| crystal | method | result |
|---|---|---|
| cubic CuI (110) deposited on ZnSnAs₂ (110) | r²SCAN+rVV10 | work of separation 0.92 J m⁻²; minimum distance across the interface 2.30 Å; interface dipole energy -0.13 eV |
| Er₃Si₅ contact on ZnS (110) | DFT (r2SCAN) | interface energy E_int 0.08 J m⁻² |